Computed values

crystal	symmetry	functional	m<sub>e</sub>* [mₑ]
Pb<sub>2</sub>TiSnO<sub>6</sub>	No. 25	PBEsol	0.59
rock salt lithium chloride	No. 225	WC	0.46